First-principles data

Calculations on HfPbSe3 in P2_1/m, No. 11 with DFT-HSE06 yield a theoretical smallest direct gap of 1.13 eV. Calculations on Ag2ClCsI2 in P4/mmm, No. 123 with DD-r²SCANH with spin-orbit coupling yield a lowest direct band-to-band transition energy minus band gap in DD-r2SCANH of 0.64 eV.